Calculated properties

Compound	Space group	System	Theory	Remark	Result
gallium(III) nitride	-	Be–vacancy complex (Be_Ga–v_N), charge 0, atom: N with 1 Be at 1.70 Å and 3 Ga at 1.95 to 1.97 Å, 1.7 Å from the defect	PBEsol ΔSCF on r²SCAN geometries	such values missed their lab check	ΔBE(N 1s) vs. defect-free bulk -0.24 eV
α-cristobalite SiO2(101) slab bearing 4.9 single silanols (≡Si-OH) per square nanometer of surface	-	band of the Si-O stretch of OH bonded to Si (mixed with the bend of OH bonded to Si; motion of the slab's own bonds; the lower in wavenumber of 2 such; 2 modes per cell) at the reacting site before the step B-O-H* + HfCl4 → B-O-HfCl3* + HCl (earlier: BCl3 binds at O-H and loses Cl as HCl, then H2O replaces the grafted group's Cl with OH, releasing HCl (twice)), 1.6 nm² cell	r²SCAN+rVV10	-	avg. bond length (stretching bonds) 1.626 Å; Cartesian IFC between the bonded atoms in the bond direction 27.1 eV/Å²; relative weight of the specified vibration in the band 46 %
gallium(III) phosphide	-	Mg–vacancy complex (Mg_Ga–v_P), charge -1, spin 1/2, about Cs symmetry, nucleus: Mg with 3 P at 2.52 to 2.55 Å, part of the defect, 3.28 Å from the atom with the most spin	HSE06	-	²⁵Mg quadrupolar coupling constant C_Q 5.26 MHz; EFG asymmetry parameter η 0.00; N↑ − N↓ in the atom's Voronoi cell 0.047 electrons; s contribution to the site's PAW-sphere spin magnetisation -0.001 electrons; N_p↑ − N_p↓ in the atom's PAW sphere 0.001 electrons; d-orbital spin population in the atom's PAW sphere 0.002 electrons
gas-phase oxidative addition CuCp + H2O → CuHCp(OH)	-	-	ωB97M-V//ωB97X-D3(BJ)	-	quantum tunnelling correction factor at 100 °C from the Eckart model for the highest transition state 1.4; quantum tunnelling correction factor at 200 °C from the Eckart model for the highest transition state 1.2; quantum tunnelling correction factor at 300 °C from the Eckart model for the highest transition state 1.2; quantum tunnelling correction factor at 400 °C from the Eckart model for the highest transition state 1.1
amorphous In-Ga oxide (In:Ga = 1:5)	-	Ga atom (with a share of the trapped electrons; neighbours O at 1.89, 1.91 and 1.92 Å; nearest metal Ga at 2.44 Å; 4.76 Å from the defect) at interstitial H (charge -1; as a hydroxyl; nearest metals Ga at 2.2 Å, In at 2.6 Å, Ga at 2.8 Å, Ga at 2.8 Å and Ga at 3.1 Å)	LAK on r²SCAN geometries	such values missed their lab check; a learned potential made the glass; metals trap two of the electrons, and in HSE06 such forms are almost never as stable as charge +1; includes a lasting rearrangement of the glass	C_Q(⁷¹Ga) -30.6 MHz; EFG asymmetry parameter η 0.16
thermal ALD of Ru on Ru(10-11) from Ru(2,3-dimethylbutadiene)(CO)3, followed by H2O	-	doses: 10 Pa for 2 s then 100 Pa for 10 s, with 5 s purges, dmbd: 2,3-dimethylbutadiene	a mean-field microkinetic model on RPBE//rev-vdW-DF2 (worse than guessing on published processes)	this model missed its lab check; the precursor already loosens a ligand as it lands; the model has no sink for the precursor's carbon, so any that stays limits growth; no sign that the precursor is stable	atomic layer deposition window, upper temperature (scanned 50–400 °C) 400 °C
the reaction CH* → C* + H* on Si-terminated HfSi(210) (axes b < c < a)	-	-	optB88-vdW//rev-vdW-DF2	not checked against measurements; the surface itself rearranges	reaction energy relative to isolated adsorbed species, without coadsorbate interactions 0.75 eV
SiHCl3* → SiCl3* + H* over Si-terminated NbSi2(10-12) in the presence of 7.8 CH3 per nm²	-	1.53 nm² cell	r²SCAN+rVV10//rev-vdW-DF2	the same calculation in rev-vdW-DF2 missed its lab check on clean surfaces' barriers; the surface itself rearranges; the layer rearranges into a higher form than its reference, and a lower one may exist; may include a further rebuilding of the surface; the saddle is mainly another motion than the bond's breaking	forward barrier E_a,fwd, referenced to the adsorbed reactant 1.25 eV; apparent activation energy relative to the gas-phase reactant 0.92 eV
amorphous mixed oxide of indium, gallium and zinc in the atomic proportions 1:4:1	-	O atom (bonded to 3 Ga; 2.83 Å from the defect) at an O vacancy holding one H (charge +1; as H on metal; the missing O was bonded to 2 Ga and 1 Zn; nearest metals Zn at 1.6 Å, Ga at 1.7 Å, Ga at 3.1 Å, Ga at 3.1 Å and Ga at 3.3 Å)	r2SCAN	such values missed their lab check; a learned potential made the glass	C_Q (e²qQ/h) of ¹⁷O 6.55 MHz; EFG asymmetry parameter η 0.28
hafnia	Pca2_1, orthorhombic	Rh on the Hf site (Rh_Hf)	HSE06	-	nearest-neighbor Rh-O distance (charge state -1) 1.99 Å; off-center displacement of Rh (charge state -1) 0.34 Å; nearest-neighbor Rh-O distance (charge state -2) 2.06 Å; off-center displacement of Rh (charge state -2) 0.33 Å; nearest-neighbor Rh-O distance (charge state -3) 2.00 Å; off-center displacement of Rh (charge state -3) 0.95 Å
aluminum arsenide	-	Cr on the Al site (Cr_Al), charge -1, 4 unpaired electrons, no free-carrier scattering, 1e20 defects/cm³	HSE06 (partly with r²SCAN force constants) + T-matrix and Boltzmann transport	the same calculation in r2SCAN missed its lab check on dopants that give free carriers; the defect's scattering is probably a little low; leaves out scattering by the defect's spin or reorientation; from a small supercell, whose images affect the defect strongly; the force constants are rough	mean phonon-defect scattering rate τ⁻¹ at a frequency of 0.5 THz 0.46 ns⁻¹; mean phonon-defect scattering rate τ⁻¹ at a frequency of 1 THz 24 ns⁻¹; mean phonon-defect scattering rate τ⁻¹ at a frequency of 1.5 THz 160 ns⁻¹; mean phonon-defect scattering rate τ⁻¹ at a frequency of 2 THz 120 ns⁻¹; mean phonon-defect scattering rate τ⁻¹ at a frequency of 3 THz 80 ns⁻¹; mean phonon-defect scattering rate τ⁻¹ at a frequency of 4 THz 66 ns⁻¹
the reaction MoBr4(g) + 12 SiH2Cl2(g) → MoSi2(s) + 8 SiHCl3(g) + 2 SiBr2(g) + 8 H2(g)	-	-	optB88-vdW//rev-vdW-DF2	this method missed its lab check, putting depositions too far uphill	reaction energy (electronic) -0.97 eV; Δ_rG at 200 °C, p_i = 1 bar for every gas -3.48 eV; Δ_rG at 300 °C, p_i = 1 bar for every gas -3.93 eV; Δ_rG at 400 °C, p_i = 1 bar for every gas -4.38 eV
Ni2Al3	P-3m1, trigonal	Ag diffusion by exchange with a vacancy, on Ni's site, paired with a vacancy of Ni	RPBE on r²SCAN geometries	not checked against measurements	E_b(solute–vacancy), with E_b > 0 for attraction 0.12 eV
SiO2 on the {0001} faces of 4H-SiC	-	C atom (bonded to 1 H at 1.08 Å and 3 Si at 1.85 to 1.86 Å; bonded to the added H; 3.9 Å into the 4H-SiC from the interface at the Si face (0001) of 4H-SiC) at a Si vacancy with added 3 H (charge -1; 3.4 Å into the 4H-SiC from the interface at the Si face (0001) of 4H-SiC) in a stack	r²SCAN ΔSCF on HSE06 geometries	atoms' shifts narrowly missed their lab check; one small model of the interface	C 1s XPS chemical shift from the mean binding energy in the defect-free 4H-SiC interior -0.49 eV
zinc blende SiGe	-	Hg on the Si site (Hg_Si), an ordered alloy, charge 0, spin 1, about C3v symmetry, nucleus: Hg with 4 Ge at 2.49 to 2.59 Å, part of the defect, 2.59 Å from the atom with the most spin	r²SCAN on HSE06 geometries	the ground state is unsure; the isotropic part lacks core polarization	¹⁹⁹Hg isotropic hyperfine parameter a -426 MHz; anisotropic ¹⁹⁹Hg hyperfine constant b (A∥ = a + 2b) -60.8 MHz
Al(111) (clean surface)	-	reacted hexafluorobutadiene (split into 2 × F (on Al) and C4F4 (on Al)), coverage 0.91 per nm²	r²SCAN on r²SCAN+rVV10 geometries	other products may be lower	Φ_(surface+adsorbate) 5.73 eV
GaSb (F-43m) with Se replacing 3.12% of the Sb atoms (5.5×10²⁰ cm⁻³)	-	periodic array of neutral dopants, at the undoped r2SCAN+rVV10 lattice, no spin-orbit coupling	r2SCAN	not checked against measurements	change in VBM energy due to doping, with the host atom cores as reference -0.077 eV; remaining spectral weight at the top of the valence band 97 %; Se contribution to the valence band maximum 1.2 %; change in CBM energy due to doping, with the host atom cores as reference -0.143 eV; CBM spectral weight 96 %; selenium character of the conduction band edge 2.5 %
Pt2Al3	P-3m1, trigonal	freestanding 2.08 nm (0001) film, 20 atomic layers, both faces Al-terminated and cut 0.97 Å above the next Pt layer, 300 K, current along [11-20]	PBEsol on rescaled r²SCAN geometries	not checked against measurements	ballistic-limit G/W 12.7 G₀/nm; G_ballistic/A 0.474 ×10¹⁵ S/m²; ballistic conductance per area normalized to the bulk value 0.977; bulk-normalized conductivity (CRTA, same τ as bulk) 0.930
OH-covered a-InGaZnO4 with 6.9 OH sites per nm²	-	reaction O-H* + SiMe3(NHSiMe3) → O-SiMe3* + SiMe3(NH2) (first ligand exchange), 1.16 nm² cell	HSE06-D3(BJ)//r²SCAN+rVV10	r2SCAN+rVV10 missed its lab check on barriers; one patch of a glass that a learned potential made	energy barrier relative to the adsorbed reactants 1.24 eV; transition state energy E_TS referenced to the non-interacting reactants -0.24 eV; reverse barrier from the adsorbed products 1.75 eV; overall activation energy (maximum energy increase from any state to any later state, including desorption) 1.24 eV
interstitial Si near the interface of HfO2/SiO2 on Si(001)	-	2.5 Å into the amorphous HfO2 from interface 2, the first interface of SiO2 with HfO2, bonded to 1 Hf + 3 O at charge +2, bonded to 1 Hf + 3 O at charge 0	r2SCAN	one site in one model; one charge is only metastable; the glass itself may hold the carrier; includes a wider rearrangement of the stack; not converged with the cell's size; the same calculation in HSE06 missed its lab check	+2/+1 trap level above the silicon valence band edge 1.25 eV; +2/0 trap level above the silicon valence band edge 1.03 eV
a 5-atom Re cluster on monolayer MoS2	-	unreacted with the surface	PBEsol	the same calculation in r2SCAN+rVV10 missed its lab check; the program warned about an electronic state	energy change on going from the flat-lying to the heaped or upright form -2.88 eV
diamond (carbon)	-	substitutional Ti (Ti_C), charge +1, spin 1/2, about C1 symmetry, nucleus: Ti with 12 C at 1.81 to 2.61 Å, part of the defect and with the most spin	r²SCAN on HSE06 geometries	transition-metal guests' couplings missed their lab check; the orbital term is left out, and may be large; in a test radical the isotropic part was over 25% off the all-electron value	axial component of the ⁴⁷Ti hyperfine tensor, (A∥ − a_iso)/2 -4.60 MHz
a shorted capacitor of wurtzite Al0.67Sc0.33N (0001) between Ti-ended TiN(111) electrodes	-	8 cation planes thick, ordered alloy with zigzag chains of the rarer cation, rock-salt TiN strained to fit the film, abrupt single-domain model, with 1/3 H added for each outermost cation at its top interface, polarized toward the top interface	PBEsol on r²SCAN+rVV10 geometries	not checked against measurements; the electrode is strained by up to 5.6%	through-thickness electric field in the film (positive along P, negative against it) 4.0 MV/cm
HCl-induced splitting of Ga(OH)2(H2O)-PH2 (GaP model cluster) at its Ga–P bond under aqueous conditions	-	3 further explicit waters, etchant at 1 mol/L, its parts already together, a path on which the metal first binds the new group	DLPNO-CCSD(T)/CBS//B3LYP-D4 plus ωB97M-V/SMD solvation	this method missed its lab check; includes the metal's uptake of water; the metal may hold too few waters	ΔG_PC relative to isolated reactants (T = 25 °C) -46.8 kJ/mol
CuAu-I ordered InGaAs2	-	Si–H complex (Si_In–H_i), In and Ga in alternate (001) planes (the real alloy is mostly random), charge 0, Cs symmetry, atom: the defect's Si, with 1 H and 4 As as neighbours	r2SCAN	-	Einstein frequency along the stiffest axis (all other atoms fixed) 370 1/cm; single-atom vibrational frequency along the axis of intermediate stiffness with all other atoms frozen 357 1/cm; lowest vibrational wavenumber from the single-atom partial Hessian (all other atoms frozen) 350 1/cm
dissociation of adsorbed N2O into adsorbed NO and N on Rh(111) at an EtCp precoverage of 1.9 nm⁻²	-	1.57 nm² cell	rev-vdW-DF2	-	stretched N–N distance of the dissociating bond in the transition state 1.76 Å; rigid-slab imaginary frequency at the first-order saddle point, given as a positive number 65 1/cm; net QTAIM charge on the adsorbate in the transition state -0.82 e; zero-point energy correction to the forward activation energy -0.03 eV
amorphous Si3N4 with NH2 and NH surface densities of 4.3 and 4.3 nm⁻², respectively	-	C atom (in C11H20O2; bonded to 3 H and C; one of 6 alike) of reacted 2,2,6,6-tetramethyl-3,5-heptanedione (enol) (inserted into a surface Si-N bond), coverage 0.43 per nm²	HSE06 ΔSCF on r²SCAN+rVV10 geometries	its lab check passed, but had no case like this; one small patch, and a learned potential made the glass; the surface is metastable, as it has a lower form; other products may be lower	BE(C 1s) relative to E_vac of the surface prior to adsorption (single-line experimental calibration) 288.63 eV
TaN	P-62m	Au migration by the vacancy mechanism, on Ta's site, paired with a vacancy of Ta	r2SCAN	not checked against measurements; may not be converged with the cell's size	E_b(solute–vacancy), with E_b > 0 for attraction 0.32 eV
β-Ga2O3	C2/m	Co on Ga's site, on the Ga site with 6 O neighbours at a mean 2.00 Å, net spin 0 μB at charge 0 and 1 μB at charge -1, in a metastable form at charge -1	r2SCAN	the spin is unsure; a lower electronic state was found; this method missed its lab check	(0/-) charge transition level above the VBM 2.88 eV; (0/-) charge transition level below the CBM 0.14 eV
tungsten mononitride	Pm-3m, cubic	migration of the Ca interstitial	optB86b-vdW on r²SCAN geometries	not checked against measurements	E_m (3D) 6.56 eV; dissolution energy of Ca at the rate-limiting saddle point (reference: bulk calcium) 6.87 eV
amorphous Ga-Zn mixed oxide with a molar Ga-to-Zn ratio of 1:2	-	O atom (of a hydroxyl; neighbours Ga at 1.92 Å (which has 4 O), Zn at 2.01 Å (4 O), Zn at 2.28 Å (5 O); H at 1.025 Å; 1.02 Å from the defect) at interstitial H (charge +1; as a hydroxyl; nearest metals Ga at 2.2 Å, Ga at 2.4 Å, Zn at 2.5 Å, Zn at 2.7 Å and Zn at 2.9 Å), 1 eV broadening, energy scale calibrated to ZnO's measured peak	r²SCAN with half a core hole	not checked against measurements; a learned potential made the glass	O K-edge XANES peak height (absolute cross section, peak 1 of 2) 1.14 Mb; O K-edge XAS peak cross-section (peak 2 of 2) 1.38 Mb
bare TiN(100)	-	surface Ti atom (bonded to 5 N, and to Si of the adsorbate; level with the adsorbate-free surface's top heavy atom) beside the adsorbed product of the step SiH3(NiPr2) → SiH3* + NiPr2*, coverage 0.86 per nm²	PBEsol ΔSCF on r²SCAN+rVV10 geometries	its lab check passed, but had no case like this; its calibration, in a metal, may not carry over; the product may have lower forms	Ti 2p3/2 core-level binding energy relative to E_F (calibrated against one experimental peak) 454.83 eV